Simulation summary

With hybrid DFT (HSE06), we obtain for Zr2CO in P4mm a density of states within about 0.4 eV of the Fermi level of 0.261 states/eV per atom. Calculations on ordered W0.4Mo0.6 in Fmmm with DFT (PBEsol) (remark: doubtful: it relaxed to a cell whose proportions differ from the given one's by over 8%) yield a density of states within about 0.4 eV of the Fermi level of 0.566 states/eV per atom. Calculations on Ti2CB in P-3m1 with DFT (PBEsol) yield a density of states within about 0.4 eV of the Fermi level of 0.368 states/eV per atom, a shear modulus (Hill average) of 143.5 GPa, a Young's modulus (Hill average) of 353.8 GPa, an elastic constant C11 of 413.4 GPa, an elastic constant C12 of 114.8 GPa and an elastic constant C13 of 142.8 GPa. Calculations on ScTiFe4 in F-43m with hybrid DFT (HSE06) (remark: doubtful) yield a density of states within about 0.4 eV of the Fermi level of 0.202 states/eV per atom, a spin polarisation near the Fermi level of 18.90 % and a largest spin moment on one atom of 2.753 μB. Calculations on FeCoSn4 in I422 with DFT (LDA) yield a density of states within about 0.4 eV of the Fermi level of 0.794 states/eV per atom, a spin polarisation near the Fermi level of -27.24 % and a largest spin moment on one atom of 0.965 μB. With hybrid DFT (HSE06), we obtain for Ti2Ir2Rh3Pt in Fmmm a density of states within about 0.4 eV of the Fermi level of 0.427 states/eV per atom, a shear modulus (Hill average) of 179.2 GPa, a Young's modulus (Hill average) of 446.0 GPa, a highest zone-centre vibration of the computed cell of 269.6 cm⁻¹, an energy of mixing from TiIrPt2 and TiIrRh2 in the P4/mmm structure of -30.69 meV/atom and a Poisson's ratio (Hill average) of 0.244. Calculations on Ta5MoCN5 in P3m1 with hybrid DFT (HSE06) yield a density of states within about 0.4 eV of the Fermi level of 0.191 states/eV per atom. With DFT (LDA), we obtain for ZrPdLi in Fmm2 a density of states within about 0.4 eV of the Fermi level of 0.719 states/eV per atom. Calculations on half-Heusler AuCaBi with DFT (PBEsol) yield a density of states within about 0.4 eV of the Fermi level of 0.147 states/eV per atom. Calculations on Mo5Si in Cmmm with DFT (PBEsol) yield a density of states within about 0.4 eV of the Fermi level of 0.784 states/eV per atom and a highest zone-centre vibration of the computed cell of 308.3 cm⁻¹. With DFT (r2SCAN), we obtain for VRuCoPt in P-1 a density of states within about 0.4 eV of the Fermi level of 0.744 states/eV per atom. With hybrid DFT (HSE06), we obtain for MgZn3Zr4Rh4 in I4mm (-0.8% axial strain in the [001] direction) a density of states within about 0.4 eV of the Fermi level of 0.448 states/eV per atom, an energy relative to the unstrained cell of 0.376 meV/atom and a uniaxial stress, positive in tension of -1.047 GPa.